First-principles data

DFT (r2SCAN) gives ordered NbRuSb0.5As0.5 in Pm an E_f of -0.55 eV/atom.
DFT (r2SCAN) gives La21Cr8Sn7C12 in R3m an electronic density of states N(EF) with SO coupling of 0.19 per eV per atom.